Calculated properties

3R-NbSe₂, two-dimensional (2D) nanosheet, number of layers: 2
functional: MS2
average DOS within approximately ±0.2 eV of the Fermi level: 0.851 states/eV per atom

PdNb2S6 [C2/m]
functional: PBE+D3(BJ)
average DOS within approximately ±0.2 eV of the Fermi level: 0.166 states/eV per atom

orthorhombic FePdNi [Imm2, No. 44], (010) facet, 8.8-Å-thick slab
functional: WC
average DOS within approximately ±0.2 eV of the Fermi level: 1.055 states/eV per atom
spin polarization near the Fermi level: -66.64 %
maximum local spin moment: 3.027 μ_B

Mg3Sn, (0001) film, about 10 Å thick, with In for the outermost Mg
functional: GGA-PBE
remark: doubtful
average DOS within approximately ±0.2 eV of the Fermi level: 0.469 states/eV per atom

W4Mo [Fmmm], (010) surface, 4.5 Å film
functional: GGA-PBE
average DOS within approximately ±0.2 eV of the Fermi level: 1.063 states/eV per atom

ε-Cu3Sn [Pmmn]
functional: GGA-PBE
average DOS within approximately ±0.2 eV of the Fermi level: 0.261 states/eV per atom

CoNi2, (0001) film, about 12 Å thick ({111} on the underlying cubic axes), with Pt for the outermost Ni
functional: DFT-LDA
average DOS within approximately ±0.2 eV of the Fermi level: 1.149 states/eV per atom
spin polarization near the Fermi level: -68.29 %
maximum local spin moment: 1.752 μ_B

orthorhombic Fe₂PtPd [Pmmm, No. 47]
functional: GGA-PBE
average DOS within approximately ±0.2 eV of the Fermi level: 0.640 states/eV per atom
average band velocity magnitude at EF: 4.444 10⁵ m/s
spin polarization near the Fermi level: -46.59 %
maximum local spin moment: 2.887 μ_B

fcc Al
functional: GGA-PBE
average DOS within approximately ±0.2 eV of the Fermi level: 0.392 states/eV per atom
average band velocity magnitude at EF: 14.95 10⁵ m/s

Bi, (112̄0)-oriented film, roughly 9 angstroms thick
functional: GGA-PBE
remark: doubtful
average DOS within approximately ±0.2 eV of the Fermi level: 0.265 states/eV per atom

orthorhombic ordered NiGe₀.₅Si₀.₅ [Pmc2₁, No. 26], (010) facet, 11.2-Å-thick slab
functional: GGA-PBEsol
average DOS within approximately ±0.2 eV of the Fermi level: 0.499 states/eV per atom

TaSiAs [P4/nmm]
functional: GGA-PBE
average DOS within approximately ±0.2 eV of the Fermi level: 0.253 states/eV per atom

δ-WN [P-6m2], (11-20) surface, 7.1 Å film
functional: GGA-PBEsol
average DOS within approximately ±0.2 eV of the Fermi level: 0.650 states/eV per atom

orthorhombic Ni₂InSb [Pmn2₁, No. 31]
functional: GGA-PBE
average DOS within approximately ±0.2 eV of the Fermi level: 0.365 states/eV per atom

rhombohedral YTaC₂ [R3̄m, No. 166], (101̄0) facet, 5.6-Å-thick slab
functional: r²SCAN
average DOS within approximately ±0.2 eV of the Fermi level: 0.477 states/eV per atom

RuIr, (0001)-oriented film, ~9 Å slab cut parallel to the {0001} planes of the hexagonal parent structure
functional: GGA-PBE
average DOS within approximately ±0.2 eV of the Fermi level: 0.914 states/eV per atom

orthorhombic TiCoCuAl [Pmm2, No. 25], (110) facet, 8.7-Å-thick slab
functional: DFT-LDA
average DOS within approximately ±0.2 eV of the Fermi level: 1.011 states/eV per atom

nisbite (NiSb₂), (010) facet, 12.7-Å-thick slab
functional: r²SCAN
average DOS within approximately ±0.2 eV of the Fermi level: 0.514 states/eV per atom

orthorhombic Nb₂CTe [Imm2, No. 44], (100) facet, 8.0-Å-thick slab
functional: GGA-PBEsol
average DOS within approximately ±0.2 eV of the Fermi level: 0.609 states/eV per atom

C40 NbSi2 [P6422]
functional: r²SCAN
average DOS within approximately ±0.2 eV of the Fermi level: 0.362 states/eV per atom

TaNbC, (11-20) film, about 9 Å thick
functional: GGA-PBEsol
average DOS within approximately ±0.2 eV of the Fermi level: 0.589 states/eV per atom

tetragonal Ti₂RuCu [P4/mmm, No. 123], (110) facet, 6.5-Å-thick slab
functional: rev-vdW-DF2
average DOS within approximately ±0.2 eV of the Fermi level: 0.993 states/eV per atom

orthorhombic Pt₂AgCu₃ [Amm2, No. 38]
functional: r²SCAN
average DOS within approximately ±0.2 eV of the Fermi level: 0.331 states/eV per atom

CrB-type CaSi, (001) facet, 5.8-Å-thick slab
functional: GGA-PBEsol
average DOS within approximately ±0.2 eV of the Fermi level: 1.099 states/eV per atom

orthorhombic SbVTe₄ [Pmn2₁, No. 31], (100) facet, 7.2-Å-thick slab
functional: GGA-PBE
average DOS within approximately ±0.2 eV of the Fermi level: 0.585 states/eV per atom

HfBiZn [P4/mmm], (110) surface, 6.8 Å film
functional: GGA-PBEsol
remark: doubtful: the cells may differ in a second way, such as a distortion that only some of them made, so their differences needn't come from the stated change
average DOS within approximately ±0.2 eV of the Fermi level: 0.451 states/eV per atom

LaZrBr2 [R3m], sheet, 2 layers
functional: vdW-DF-C09
average DOS within approximately ±0.2 eV of the Fermi level: 1.138 states/eV per atom

4H-Ag [P6₃/mmc, No. 194]
functional: DFT-LDA
average DOS within approximately ±0.2 eV of the Fermi level: 0.280 states/eV per atom
average band velocity magnitude at EF: 13.53 10⁵ m/s

β-tin Si, (110) facet, 6.7-Å-thick slab
functional: GGA-PBEsol
average DOS within approximately ±0.2 eV of the Fermi level: 0.446 states/eV per atom

Pt2Mo-type MoNi₂, (001) facet, 3.8-Å-thick slab
functional: GGA-PBE
average DOS within approximately ±0.2 eV of the Fermi level: 2.162 states/eV per atom

δ-TiH2 [Fm-3m]
functional: BLYP
average DOS within approximately ±0.2 eV of the Fermi level: 0.589 states/eV per atom
average band velocity magnitude at EF: 1.890 10⁵ m/s

tetragonal BaSrRuO₄ [I4mm, No. 107], (100) facet, 3.9-Å-thick slab
functional: GGA-PBEsol
average DOS within approximately ±0.2 eV of the Fermi level: 0.701 states/eV per atom